DFT results

## Ba2CaAu [P4/mmm, #123]
DFT-PBEsol results
elastic Debye temperature: 135.6 K

## VPd2Zn [P4/mmm, #123]
DFT-PBEsol results
elastic Debye temperature: 409.5 K